First-principles data

Formula & System & Functional & Remark & Result \\
\hline
orthorhombic Hf0.5Zr0.5O2 between TiN(111) electrodes with 5.6 more O per nm² & model's 28 Zr atoms bonded to seven O in the orthorhombic Hf0.5Zr0.5O2 in a stack & PBEsol on r²SCAN geometries & atoms' shifts narrowly missed their lab check; one small model of the interface; the oxide has a head-to-head domain wall; the shift's zero is unsure by a few tenths of an eV & mean initial-state Zr 3d binding-energy shift (relative to the mean line 3 to 5.5 Å from the metal in the orthorhombic Hf0.5Zr0.5O2) -0.07 eV; lowest initial-state Zr 3d binding-energy shift (relative to the mean line 3 to 5.5 Å from the metal in the orthorhombic Hf0.5Zr0.5O2) -0.50 eV; highest initial-state Zr 3d binding-energy shift (relative to the mean line 3 to 5.5 Å from the metal in the orthorhombic Hf0.5Zr0.5O2) 0.12 eV \\
metal-insulator-metal stack of monoclinic (010) ZrO2 with (001) TiN electrodes & model's 8 Zr atoms bonded to six O in the monoclinic ZrO2(010) in a stack & PBEsol on r²SCAN geometries & atoms' shifts narrowly missed their lab check; one small model of the interface; the stack has a lower, rebuilt form; the stack's own moments are left out; the shift's zero is unsure by a few tenths of an eV & mean initial-state Zr 3d chemical shift referenced to the average binding energy in monoclinic ZrO2(010) between 3 and 5.5 Å from the metal 0.02 eV; lowest value of the initial-state contribution to the Zr 3d binding energy shift, measured from the mean line in monoclinic ZrO2(010) at a distance of 3 to 5.5 Å from the metal -0.40 eV; maximum initial-state contribution to the Zr 3d chemical shift with respect to the average over monoclinic ZrO2(010) sites 3 to 5.5 Å from the metal 0.43 eV \\